First-principles data

La2NiZnSb4 [P-4m2] by PBEsol → unit-cell parameter a 4.319 Å, unit-cell edge length c 10.32 Å, volumetric mass density 7.664 g/cm^3, mean nearest-neighbour distance 2.899 Å, minimum distance from Ni to its nearest neighbors 2.659 Å, first-shell Ni bond distance (max.) 2.659 Å
monoclinic Hf2S7SeZr2 [Cm] by PET-MAD-S 1.6 (machine-learned potential) → K0 45 GPa
orthorhombic iron(III) antimonate (FeSbO4) [Cmmm], -1.2% uniaxial strain along [010] by r2SCAN → net magnetization 0.00 μB/atom
monoclinic hafnium titanate (HfTiO4) [P21/m] by PET-MAD-S 1.6+D3(BJ) (machine-learned potential) → average volume per atom 10.6 A^3/atom